Computed values

When GaIn$_{5}$P$_{6}$ [P3m1] is calculated with PBE, the atomic volume is 25.5 Å3/atom.
We ran PBE+rVV10L on O$_{3}$SrTi [R3m] and found that its energy relative to the P4mm phase is -0.23 meV atom⁻¹.
When GeIrNiSi [Pmc2$_{1}$] is calculated with LDA, the density of states within about 0.2 eV of the Fermi energy is 0.322 states/eV per atom.
We ran PBEsol+D3(BJ) on ZnSnO2 [P4mm] and found that its lowest optical phonon frequency at Γ (imaginary shown as negative) is 147.5 cm^-1.
We ran HSE06 on a sheet of S$_{2}$W (biaxially strained in plane by +2%) and found that its calculated E$_{g}$^dir is 2.119 eV.
When Ag$_{2}$Ti [I4/mmm] (pressure: 9 GPa) is calculated with PET-OMat-S (machine-learned potential), the atomic volume is 16.2 Å3/atom.
When O$_{3}$Pb$_{2}$Zn [C2/m] (at the lattice parameters of Sn$_{2}$ZnO$_{3}$) is calculated with LAK, the electron effective mass is 0.38 m_e.
When ordered CdS$_{0.5}$Se$_{0.5}$ [P-6m2] (-1.2% biaxial strain parallel to (0001)) is calculated with mBJ, the calculated E$_{g}$^dir is 1.409 eV.